{"formula": "α-cristobalite SiO2(101) with 4.9 single silanols per nm²", "case": "etch step (*O)GeF3 + H2O(g) → *OH + GeF3(OH)(g) (H2O breaking the last Ge-O back bond; once the site has reacted with 2 HF; Ge in place of the reacting Si atom; the site also has a dative bond to *OH), 1.63 nm² cell", "xc": "r2SCAN+rVV10", "remark": "this method missed its lab check on barriers", "activation barrier (from the adsorbed state) [eV]": 1.08, "transition-state energy (relative to the separated reactants) [eV]": 0.08, "reverse barrier (from the adsorbed products) [eV]": 0.71, "overall barrier (largest rise from any state to a later one, desorption included) [eV]": 1.29}
{"formula": "Si(111) with one H on each top Si atom", "case": "etch step (*Si)3SiH + H2O(g) → (*Si)3Si(OH) + H2(g) (H2O replacing H), simulation cell with a 1.15 nm² cross-section parallel to the surface", "xc": "rev-vdW-DF2//r2SCAN+rVV10", "remark": "r2SCAN+rVV10 missed its lab check on barriers", "activation barrier (from the adsorbed state) [eV]": 1.46, "transition-state energy (relative to the separated reactants) [eV]": 1.36, "reverse barrier (from the adsorbed products) [eV]": 1.99, "overall barrier (largest rise from any state to a later one, desorption included) [eV]": 1.46}